First-principles data

crystal	space group	case	functional	result
orthorhombic SiSe	Pmna, #53	-	r²SCAN	computed minimum direct energy gap 0.63 eV
Mg2Hg	Pnma	(013) surface	r2SCAN+rVV10	work function Φ 3.98 eV